methylated amorphous SiO2 as a model for SiOCH, with 2.8 Si–CH3 nm⁻² and 1.4 OH nm⁻², reaction Ru(tmm)(CO)3 → Ru(tmm)(CO)2* + CO (Ru(tmm)(CO)3 = tricarbonyl(trimethylenemethane)ruthenium) at a full inhibitor layer of octylphosphonic acid (bound by OctPO3H2 + OH* → PC8H18O3* + H2O; 0.7 per nm²), 1.45 nm² surface unit cell, gas-phase pressure of 10 Pa
functional: transition-state theory on optB88-vdW//r²SCAN+rVV10
remark: not checked against measurements; a spectator ligand has slipped on or left its metal; from a constrained structure, not a true saddle; one patch of a glass that a learned potential made; the constraint may raise the top; the slab may have a lower form; the true top may be higher; with estimated vibrations
log10 of the rate constant from the adsorbed state in s⁻¹ at 250 °C: -8.9

a-InGaZnO4 (low density, 5.53 g/cc), O atom (bonded to 2 In, 1 Ga and 1 Zn; 3.03 Å from the defect) at an O vacancy holding one H (charge +1; as H on metal; the missing O was bonded to 1 In, 1 Ga and 1 Zn; nearest metals Ga at 1.7 Å, Zn at 2.0 Å, In at 2.3 Å, Ga at 2.8 Å and Ga at 3.3 Å)
functional: HSE06 on r²SCAN geometries
remark: such values missed their lab check; a learned potential made the glass; includes a lasting rearrangement of the glass
¹⁷O quadrupolar coupling constant C_Q: -1.75 MHz